Simulation summary

At the r2SCAN level, LaAgAuGe2 (I-4m2) shows a n(La 5d) per atom summed over filled states of 2.1, an E_F-referenced center of mass of the occupied La 5d partial DOS of -2.63 eV, a n(La 4f) per atom summed over filled states of 0.2, an E_F-referenced center of mass of the occupied La 4f partial DOS of -1.83 eV, a n(Ag 4d) per atom summed over filled states of 9.7 and an E_F-referenced center of mass of the occupied Ag 4d partial DOS of -5.33 eV.